Calculated properties

Crystal & Space group & System & Functional & Average electron effective mass [mₑ] \\
\hline
HgZnPI & Pmm2 & -1% biaxial strain parallel to (001) & PBEsol & 0.15 \\
Sc2InGaO6 & Cm & +1.5% uniaxial strain parallel to [010] & PBE & 0.44 \\
ZrSiC2 & P63mc & -0.75% uniaxial strain parallel to [0001] & optB88-vdW & 0.50 \\
BaPbHf2O6 & Pmm2 & +2.4% uniaxial strain along [001], other dimensions held & PBEsol & 1.01 \\
Pb3Zr2O7 & I4/mmm & - & PBEsol & 0.41 \\
CdZn2SeTe2 & Cm & +2.4% biaxial strain parallel to (010) & r2SCAN & 0.10 \\
ScIn2AlO6 & R3 & - & PBEsol & 0.30 \\
InGa4N5 & R3m & +3% biaxial strain parallel to (0001) & PBEsol & 0.10 \\